Calculated properties

We ran r2SCAN+rVV10 on the reaction O-H* + HfCp(NMe2)3 → O-Hf(C5H5)(NMe2)2* + HNMe2 (HfCp(NMe2)3 = (cyclopentadienyl)tris(dimethylamido)hafnium) at a full inhibitor layer of 1-octanethiol (bound by OctSH + OH* → C8H17S* + H2O; 4.2 per nm²) on a-HfO2 (6.7 OH/nm²) (slab cell with a surface area of 1.19 nm²) (remark: not checked against measurements; from a constrained structure, not a true saddle; one patch of a glass that a learned potential made) and found that its transition-state energy relative to the separated reactants is 11.91 eV, its activation barrier from the adsorbed state is 12.62 eV and its shift of the transition-state energy by the inhibitor, inhibited less uninhibited surface, each at its best site is 13.64 eV. When the reaction [C4H9S]* + LaCp3 → C5H5* + [C4H9S]La(C5H5)2 (LaCp3 = tris(cyclopentadienyl)lanthanum) at a full inhibitor layer of butanethiol (bound by BuSH → C4H9S* + ½ H2; 6.1 per nm²) on bare (110) face of tungsten (slab cell with a surface area of 1.48 nm²) is calculated with rev-vdW-DF2//r2SCAN+rVV10 (remark: not checked against measurements; an inhibitor lifts off the surface, over an unknown barrier; from a constrained structure, not a true saddle), the transition-state energy relative to the separated reactants is 7.41 eV and the activation barrier from the adsorbed state is 7.95 eV. We ran rev-vdW-DF2//r2SCAN+rVV10 on the reaction [C8H20NSi]* + Ru(EtCp)2 → EtCp* + [C8H20NSi]Ru(EtCp)* (Ru(EtCp)2 = bis(ethylcyclopentadienyl)ruthenium) at a full inhibitor layer of (tert-butyl)(dimethylamino)dimethylsilane (bound by SiMe2(tBu)(NMe2) → SiC8H20N* + ½ H2; 1.9 per nm²) on bare (0001) face of ruthenium (slab cell with a surface area of 1.57 nm²) (remark: not checked against measurements; from a constrained structure, not a true saddle) and found that its transition-state energy relative to the separated reactants is 5.37 eV and its activation barrier from the adsorbed state is 6.12 eV. We ran r2SCAN+rVV10 on the reaction [C3H7O]* + Ru(tmm)(CO)3 → [C3H7O]Ru(tmm)(CO)2* + CO (Ru(tmm)(CO)3 = tricarbonyl(trimethylenemethane)ruthenium) at a full inhibitor layer of isopropanol (bound by iPrOH → C3H7O* + ½ H2; 5.0 per nm²), less one molecule per cell, on TiN(100) (clean surface) (slab cell with a surface area of 1.78 nm²) (remark: not checked against measurements; from a constrained structure, not a true saddle; other bonds change too) and found that its transition-state energy relative to the separated reactants is 2.97 eV.